First-principles data

Compound & Symmetry & Case & Theory & Remark & Result \\
\hline
Al$_{3}$MoRu$_{2}$ & P4/mmm & - & SevenNet-0 (machine-learned potential) & without LO-TO splitting & ω$_{max}$(Γ) 334 cm-1 \\
Hf$_{2}$Zr$_{2}$C$_{3}$O & R$\bar{3}$m & pressurized to 15 GPa & r2SCAN meta-GGA & - & atomic volume 11.9 Å³/atom \\
Hg2AlBi5 & Cm & - & r2SCAN meta-GGA & - & atomic volume 30.5 Å³/atom \\
BaVS$_{3}$ & Pm$\bar{3}$m & pressurized to 6 GPa & mBEEF & - & density of states within about 0.2 eV of the Fermi energy 0.629 states/eV per atom; spin polarization near E$_{F}$ 90.42 % \\
ZrCo$_{2}$Al & Fm$\bar{3}$m & lattice fixed to that of ZrCo$_{2}$Ga & DFT (PBEsol) & - & C$_{12}$ 133.7 GPa; C$_{44}$ 96.70 GPa; largest local spin magnetic moment μ$_{spin}$ 0.551 Bohr magnetons; Poisson's ratio (Voigt–Reuss–Hill average) 0.295; longitudinal acoustic velocity (polycrystalline average) 6.391 km/s; aggregate shear-wave velocity V$_{S}$ 3.447 km/s \\
AlB2-type NbB$_{2}$ & - & - & DFT (PBEsol) & - & density of states within about 0.2 eV of the Fermi energy 0.330 states/eV per atom; ⟨v$_{F}$⟩ 8.349 10⁵ m/s \\
AgCu2I4 & P-42m & +1% biaxial strain in the (110) plane & PBEsol+D3(BJ) & - & density of states within about 0.2 eV of the Fermi energy 0.837 states/eV per atom \\
Pb$_{3}$Cd$_{2}$Se$_{5}$ & R$\bar{3}$m & - & BLYP & doubtful: it includes the strain energy of another functional's geometry & formation energy -0.57 eV/atom \\
IrRuZnGa & F$\bar{4}$3m & - & DFT (PBEsol) & - & formation energy -0.22 eV/atom \\
Nb$_{3}$Ru & Cmcm & +1% equibiaxial strain in (001) & r2SCAN meta-GGA & - & a-axis lattice constant 6.518 Å; length of lattice vector b 9.174 Å; cell length c 4.513 Å; density ρ 9.349 g cm⁻³; average nearest-neighbor distance ⟨d$_{NN}$⟩ 2.779 Å; distance from niobium to the closest atom in its first coordination shell 2.775 Å \\
Hf$_{2}$MnFeIr$_{2}$Al$_{2}$ & P$\bar{4}$m2 & - & DFT-LDA & - & density of states within about 0.2 eV of the Fermi energy 0.691 states/eV per atom; spin polarization near E$_{F}$ -74.01 %; largest local spin magnetic moment μ$_{spin}$ 0.812 Bohr magnetons \\
MgZnPt$_{6}$ & Fm$\bar{3}$m & -2.4% equibiaxial strain in (111) & HSE06 hybrid DFT & - & density of states within about 0.2 eV of the Fermi energy 0.687 states/eV per atom; strain energy E$_{s}$ 24.02 meV per atom; mean biaxial stress (tension positive) -11.50 GPa \\